Calculations on hexagonal wurtzite-phase CdS, space group P6₃mc (No. 186), with Cl on 6.25% of the S sites (1.2×10^21 cm^-3) (neutral dopants in a periodic supercell, lattice constants fixed at the undoped r2SCAN+rVV10 values, without SOC) with DFT-r2SCAN (remark: the same calculation in HSE06 missed its lab check) yield a calculated energy gap change of the dopant-free host with an equal number of excess electrons in a homogeneous neutralizing background of -0.037 eV, an increase in the optical gap ΔEg,opt (undoped host, equal electron density in jellium) of 1.548 eV, a conductivity effective mass of the undoped host with an equal electron concentration in jellium of 0.507 m_e and a bare plasma energy of the jellium-doped host at the same electron density of 1.84 eV. Calculations on heavily doped Ge (Fd-3m) with Be substituting for 1.56% of the host atoms (6.8×10²⁰ cm⁻³) (neutral dopants arranged periodically, fixed undoped r2SCAN cell, without spin-orbit interaction, Ec evaluated at L) with DFT-r2SCAN (remark: the same calculation in HSE06 missed its lab check; the band edge that is followed isn't the host's outermost in this method) yield a calculated hole-induced band gap change in the pristine host (jellium model, equal carrier density) of 0.015 eV. Calculations on Br-doped 2H-WSe2 (P63/mmc) with 1% of Se sites substituted (3.2×10²⁰ cm⁻³) (ordered uncharged dopants in a bulk layered crystal, r2SCAN+rVV10-optimized lattice of the undoped material, spin-orbit effects ignored) with LAK on r2SCAN+rVV10 geometries (remark: the same calculation in HSE06 missed its lab check) yield a calculated energy gap change of the dopant-free host with an equal number of excess electrons in a homogeneous neutralizing background of 0.000 eV, a conductivity effective mass of the undoped host with an equal electron concentration in jellium of 0.543 m_e and a bare plasma energy of the jellium-doped host at the same electron density of 0.905 eV. Calculations on AlAs (F-43m) with 6.25% of the As atoms replaced by Ge (1.4×10²¹ cm⁻³) (neutral dopants arranged periodically, fixed undoped r2SCAN cell, without spin-orbit interaction) with LAK on r2SCAN geometries (remark: the same calculation in HSE06 missed its lab check) yield a calculated hole-induced band gap change in the pristine host (jellium model, equal carrier density) of 0.042 eV, an optical effective mass of the undoped host with the same number of holes in a jellium background of 0.598 m_e and an unscreened plasma energy of the undoped host at the same hole concentration with a jellium background of 1.77 eV. Calculations on Cd-doped γ-InSe (space group R3m), 3.12% Cd on the In sublattice, 5.3×10²⁰ cm⁻³ (bulk layered crystal, periodic neutral dopants, site beside 3 Se and 1 In (lower half of its layer, along z), undoped r2SCAN+rVV10 lattice, site symmetry 3m, no SOC) with TASK on r2SCAN+rVV10 geometries (remark: the same calculation in HSE06 missed its lab check; another form is close in energy, and other methods may prefer it) yield a calculated hole-induced band gap change in the pristine host (jellium model, equal carrier density) of 0.018 eV, a blue shift of the absorption edge of the undoped host at the same hole concentration in jellium of 0.624 eV, an optical effective mass of the undoped host with the same number of holes in a jellium background of 0.581 m_e and an unscreened plasma energy of the undoped host at the same hole concentration with a jellium background of 1.12 eV. Calculations on As-site-doped GaAs (F-43m) with 6.9×10²⁰ Sn atoms per cm³ (3.12% of that sublattice) (neutral dopants arranged periodically, fixed undoped r2SCAN cell, without spin-orbit interaction) with LAK on r2SCAN geometries (remark: the same calculation in HSE06 missed its lab check) yield a calculated hole-induced band gap change in the pristine host (jellium model, equal carrier density) of 0.000 eV, a blue shift of the absorption edge of the undoped host at the same hole concentration in jellium of 0.414 eV, an optical effective mass of the undoped host with the same number of holes in a jellium background of 0.427 m_e and an unscreened plasma energy of the undoped host at the same hole concentration with a jellium background of 1.49 eV. Calculations on α-Ga2O3 (R-3c) doped with Sn on 6.25% of the Ga sites (2.6×10²¹ cm⁻³) (neutral dopants arranged periodically, fixed undoped r2SCAN cell, without spin-orbit interaction) with LAK on r2SCAN geometries (remark: the same calculation in HSE06 missed its lab check) yield a calculated energy gap change of the dopant-free host with an equal number of excess electrons in a homogeneous neutralizing background of -0.030 eV, a conductivity effective mass of the undoped host with an equal electron concentration in jellium of 0.532 m_e and a bare plasma energy of the jellium-doped host at the same electron density of 2.59 eV. With r2SCAN on r2SCAN+rVV10 geometries, we obtain for Br-doped 2H-WSe2 (P63/mmc) with 1.56% of Se sites substituted (5.0×10²⁰ cm⁻³) (ordered uncharged dopants in a bulk layered crystal, r2SCAN+rVV10-optimized lattice of the undoped material, spin-orbit effects ignored) (remark: the same calculation in HSE06 missed its lab check) a calculated energy gap change of the dopant-free host with an equal number of excess electrons in a homogeneous neutralizing background of -0.002 eV, a conductivity effective mass of the undoped host with an equal electron concentration in jellium of 0.561 m_e and a bare plasma energy of the jellium-doped host at the same electron density of 1.11 eV. Calculations on AlP (F-43m) with Te on 6.25% of the P sites (1.5×10²¹ cm⁻³) (periodic array of neutral dopants, at the undoped r2SCAN lattice, no spin-orbit coupling) with TASK on r2SCAN geometries (remark: the same calculation in HSE06 missed its lab check) yield a calculated energy gap change of the dopant-free host with an equal number of excess electrons in a homogeneous neutralizing background of -0.093 eV, a conductivity effective mass of the undoped host with an equal electron concentration in jellium of 0.427 m_e and a bare plasma energy of the jellium-doped host at the same electron density of 2.22 eV. With HSE06 on r2SCAN geometries, we obtain for rutile GeO2 (P42/mnm) with Cl on 3.12% of the O sites (2.2×10²¹ cm⁻³) (periodic array of neutral dopants, at the undoped r2SCAN lattice, no spin-orbit coupling) (remark: this method missed its lab check) a calculated energy gap change of the dopant-free host with an equal number of excess electrons in a homogeneous neutralizing background of -0.178 eV, an increase in the optical gap ΔEg,opt (undoped host, equal electron density in jellium) of 1.782 eV, a conductivity effective mass of the undoped host with an equal electron concentration in jellium of 0.510 m_e and a bare plasma energy of the jellium-doped host at the same electron density of 2.46 eV. With TASK on r2SCAN geometries, we obtain for ZnO (P63mc) with B on 1.39% of the Zn sites (5.9×10²⁰ cm⁻³) (periodic array of neutral dopants, at the undoped r2SCAN lattice, no spin-orbit coupling) (remark: the same calculation in HSE06 missed its lab check) a calculated energy gap change of the dopant-free host with an equal number of excess electrons in a homogeneous neutralizing background of -0.029 eV, an increase in the optical gap ΔEg,opt (undoped host, equal electron density in jellium) of 0.857 eV, a conductivity effective mass of the undoped host with an equal electron concentration in jellium of 0.397 m_e and a bare plasma energy of the jellium-doped host at the same electron density of 1.43 eV. Calculations on GaAlAs2:Si (P-4m2, [Si] = 6.8×10²⁰ cm⁻³, 3.12% of As sites) (atomically ordered alloy, neutral dopants on a regular lattice, r2SCAN cell of the dopant-free crystal, SOC off) with LAK on r2SCAN geometries (remark: the same calculation in HSE06 missed its lab check) yield a calculated hole-induced band gap change in the pristine host (jellium model, equal carrier density) of 0.009 eV, a blue shift of the absorption edge of the undoped host at the same hole concentration in jellium of 0.226 eV, an optical effective mass of the undoped host with the same number of holes in a jellium background of 0.500 m_e and an unscreened plasma energy of the undoped host at the same hole concentration with a jellium background of 1.37 eV.